When the thulium silver sulfide TmAgS2 [No. 109] is calculated with DFT (r2SCAN), the ρ_calc is 6.66 g cm⁻³ and the formation energy with respect to competing phases is 18 meV atom⁻¹. When the Si–Si(O)(O) dimer bearing HS– (left) and –CH3 (right) groups and subjected to −0.5% strain is calculated with r²SCAN ΔSCF with a full core hole, the Si 2p XPS shift of the left-hand atom is 0.74 eV. When the (105) surface of Mg-Pt compound Mg2Pt [No. 139] is calculated with DFT (r2SCAN), the electron work function is 3.56 eV. We ran DFT (PBEsol) on the cation-first CdSe-on-Ga3InAs4 heterojunction at a strain of +1% and found that its magnitude of the barrier strain is 4.24 %. When the (01-12) surface of HgU2O7 [R-3m] is calculated with r²SCAN+rVV10, the surface energy per unit area is 0.88 J/m². When the Ni-Pd-In compound NiPdIn2 [No. 225] is calculated with r²SCAN+rVV10, the net spin moment is 0.00 μB/atom. When Ru: the Ru(0001) surface with 1 C, 2 N and 2 H added, structure 117d50 is calculated with PBEsol, the relative energy (starting structure = 0) is -0.33 eV. When the (001) surface of rubidium nickel phosphide RbNi2P2 [No. 139] (spin-paired calculation) is calculated with DFT (PBE), the surface energy per unit area is 0.32 J/m². When the (111) surface of gadolinium iridium boride Gd2Ir6B [No. 225] is calculated with RPBE, the nitrogen adsorption energy calculated with the RPBE functional is -0.20 eV, the oxygen adsorption energy calculated with the RPBE functional is -0.08 eV and the RPBE adsorption energy difference E_ads(N) − E_ads(O) is -0.12 eV. When GaSnO3Cl [No. 148] is calculated with r²SCAN+rVV10, the ρ_calc is 3.80 g cm⁻³, the formation energy with respect to competing phases is 110 meV atom⁻¹ and the cohesive energy (E_coh) is 4.49 eV per atom. When CoNiGa2Ge [P3m1] is calculated with DFT (r2SCAN), the formation energy per atom is -0.25 eV per atom. We ran hybrid DFT (HSE06) on the beryllium aluminum oxide BeAl2O4 [No. 164] and found that its computed minimum direct band gap is 8.36 eV. Experiment gives BeAl2O4 (chrysoberyl, Pnma) a band gap of 9.0 eV (single crystal). We ran the study of a defect (r²SCAN, against HSE06's band edges) on H_i in clinocervantite (SbO2) and found that its defect formation energy E_f (EF at midgap, most favorable chemical potentials) is 0.28 eV. We ran a learned potential, on slabs that it relaxed and DFT didn't on the europium lead antimonide EuPb2Sb2 [No. 164] (face: (0 0 1)) and found that its average surface energy of the equilibrium crystal shape from slabs relaxed with a machine-learned potential rather than DFT is 0.34 J/m², its area fraction of the dominant facet family in the Wulff shape (MLIP-relaxed slabs, no DFT relaxation) is 53 %, its flatness of the Wulff construction from slabs optimized with a machine-learned interatomic potential and not with DFT is 2.79, its equilibrium morphology elongation (slabs optimised with an ML potential, not with DFT) is 1, its Wulff particle sphericity Ψ (surface slabs relaxed by a machine-learning force field, not DFT) is 0.75 and its proportion of the equilibrium habit covered by {001} faces, based on MLP-relaxed slabs without DFT re-relaxation is 53 %. When CaP2O4F4 [No. 15] is calculated with DFT (r2SCAN), the volume is 14.3 A^3/atom. We ran DFT (r2SCAN) on the palladium boride Pd9B [No. 8] (remark: the magnetic order is undecided) and found that its largest atomic magnetic moment is 0.25 μB, its net magnetization is 0.09 T, its magnitude of the spin polarisation P at the Fermi energy is 52 % and its energy by which FM order is favored over the best competing order is 3 meV per magnetic atom.